Simulation summary

At the PBEsol level, a (10-10)-oriented surface of InLaRh (P-62m, No. 189) (13.1 Å thin film) shows an electron work function of 2.90 eV.
According to LDA, the (100) surface of BaAu2SnSb (I-4m2) (9.4 Å film) has an electron work function of 3.66 eV.
At the vdW-DF-C09 level, a (101)-oriented surface of AlMg4Sn (P4/mmm, No. 123) (3.9 Å thin film) shows an electron work function of 3.33 eV.
According to mBEEF, the (100) surface of YRuSn3 (I4mm) (7.0 Å film) (remark: doubtful: the cell's symmetry or starting geometry may have kept it from a lower structure) has an electron work function of 4.30 eV.
According to PBEsol, a (110)-oriented surface of AlMoNiTa (F-43m, No. 216) (4.3 Å thin film) has an electron work function of 4.47 eV.
At the PBEsol level, a (10-11)-oriented surface of NiPd2Sn4 (R-3m, No. 166) (3.6 Å thin film) shows an electron work function of 4.35 eV.
According to HSE06, a (10-10)-oriented surface of AgCu2GaSc4 (R-3m, No. 166) (5.4 Å thin film) has an electron work function of 3.51 eV.
At the HSE06 level, the (101) surface of NiAuIn4 (P4/mmm) (11.0 Å film) shows an electron work function of 3.97 eV.
According to r²SCAN, a (10-10)-oriented surface of B6CrHf2 (P6/mmm, No. 191) (4.6 Å thin film) (remark: doubtful) has an electron work function of 4.31 eV.
According to r2SCAN+SOC, Ti substituting for Zr (next to 6 S) in a sheet of Hf3Zr2S8Te2 (1 in 4) has an electron work function of 5.23 eV.
According to r²SCAN, a (110) film of GeSi5W3 (thickness of about 9 Å, with substitution of the outermost Ge by Pd) has an electron work function of 4.51 eV.
According to PBEsol, a (110)-oriented surface of Ir3Sc2Y (P4/mmm, No. 123) (9.1 Å thin film) has an electron work function of 4.00 eV.
According to PBEsol, a (100)-oriented surface of InN3Sc2 (P4/nmm, No. 129) (9.6 Å thin film) has an electron work function of 3.65 eV.
According to HSE06, a (10-10)-oriented surface of Ge2LaMgPd2 (P-3m1, No. 164) (15.0 Å thin film) has an electron work function of 4.33 eV.
According to PBEsol, substitutional Bi on the Se site (next to 2 Ge and 1 Sn) in a sheet of ordered Sn0.5Ge0.5Se (1 out of 16) (remark: doubtful) has an electron work function of 4.15 eV.
According to HSE06, a (10-10)-oriented surface of AuInZr (P-62m, No. 189) (12.4 Å thin film) has an electron work function of 4.03 eV.
According to HISS, a (11-20)-oriented surface of Fe2MnNi (R-3m, No. 166) (6.1 Å thin film) (remark: doubtful) has an electron work function of 3.84 eV.
According to HSE06, a (11-20)-oriented surface of InZr2 (P63/mmc, No. 194) (10.0 Å thin film) has an electron work function of 4.16 eV.
According to r²SCAN, a (110) film of BiSn2Sr2 (slab thickness of about 9 Å, indexed in the ordered cell, Sn atoms nearest the surface replaced with Cd) has an electron work function of 2.67 eV.
According to WC, a (001)-oriented surface of silver trifluoride (AgF3) (Pnma, No. 62) (8.4 Å thin film) (remark: doubtful) has an electron work function of 8.46 eV.
At the PBEsol level, a (10-10)-oriented surface of Pt3Sc2Sn (P-3m1, No. 164) (4.0 Å thin film) shows an electron work function of 3.84 eV.
At the r²SCAN level, a (100)-oriented surface of ordered In0.25Ga0.75 (I4/mmm, No. 139) (8.1 Å thin film) shows an electron work function of 4.20 eV.
At the r²SCAN level, a (110)-oriented surface of Ni5Pt3 (P4/mmm, No. 123) (3.8 Å thin film) shows an electron work function of 5.18 eV.
At the HSE06 level, a (100)-oriented surface of Ag2Al2Sr (I4/mmm, No. 139) (8.7 Å thin film) shows an electron work function of 3.44 eV.
According to HSEsol, the (001) surface of Nb3WMo8 (Immm) (14.2 Å film) has an electron work function of 4.18 eV.
According to r2SCAN+D3(BJ)+SOC, a (111)-oriented surface of CSb2Ti6 (Fm-3m, No. 225) (4.8 Å thin film) has an electron work function of 4.07 eV.
At the r²SCAN level, a (001) film of Ag8Cu (roughly 11 Å in thickness, a {311} face of the cubic parent, outermost silver substituted with zinc) shows an electron work function of 4.28 eV.
At the PBEsol level, a (110)-oriented surface of GdPtSi (I41md, No. 109) (11.6 Å thin film) shows an electron work function of 3.84 eV.
According to HSE06, a (11-20)-oriented surface of CaY3 (P-6m2, No. 187) (3.6 Å thin film) (remark: doubtful: the cells may differ in a second way, such as a distortion that only some of them made, so their differences needn't come from the stated change) has an electron work function of 2.72 eV.
At the HSE06 level, a (100) film of Al2Ga2Mn3 (slab thickness of about 8 Å, indexed in the ordered cell, Al atoms nearest the surface replaced with In) (remark: doubtful) shows an electron work function of 4.46 eV.
According to HISS, a (100)-oriented surface of CaNiP2Pd (I-4m2, No. 119) (6.0 Å thin film) (remark: doubtful) has an electron work function of 3.93 eV.
According to PBEsol, a (110)-oriented surface of Hf2NiZr (P4/mmm, No. 123) (6.7 Å thin film) has an electron work function of 3.91 eV.